Zr2TaSi2 (space group P4/mbm), (100) facet, 10.2 Å thick film / GGA-PBEsol / surface energy per unit area 2.80 J/m²
LiBaInCl6 (space group P312), (11-20) facet, 6.6 Å thick film / GGA-PBEsol / surface energy per unit area 0.15 J/m²
TiGeO4 (space group I-4m2), (100) surface, 7.4 Å film / rigid-ion Morse (force field) / surface energy per unit area 1.68 J/m²
Fe7Ga3 (space group C2/m), (110) facet, 10.5 Å thick film / BEEF-vdW (remark: doubtful: it includes the strain energy of another functional's geometry) / surface energy per unit area 2.11 J/m²
La5PSb4 (space group I4/mmm), (110) surface, 12.7 Å film / r²SCAN / surface energy per unit area 0.52 J/m²
Mg7In2 (space group P-31m), (11-20) facet, 8.3 Å thick film / HSE (remark: doubtful: it includes the strain energy of another functional's geometry) / surface energy per unit area 0.64 J/m²
Ca2AgAuAs2 (space group P-6m2), (11-20) facet, 4.4 Å thick film / r²SCAN / surface energy per unit area 0.86 J/m²
Mn6Ga5Al (space group Cmmm), (010) facet, 11.4 Å thick film / PET-OMat-S (machine-learned potential) / surface energy per unit area 1.33 J/m²
Ti4W (space group P21/m), (001) facet, 20.7 Å thick film / r²SCAN / surface energy per unit area 2.07 J/m²
Rh5Zn4Si (space group P4/mmm), (110) surface, 4.2 Å film / SevenNet-0 (machine-learned potential) / surface energy per unit area 1.66 J/m²
silver orthotellurate (space group R-3), (11-20) facet, 5.1 Å thick film / r²SCAN (remark: doubtful: it includes the strain energy of another functional's geometry) / surface energy per unit area 0.57 J/m²
Y2PtAl (space group P4/mmm), (110) facet, 10.0 Å thick film / MACE-MPA-0 (machine-learned potential) / surface energy per unit area 0.98 J/m²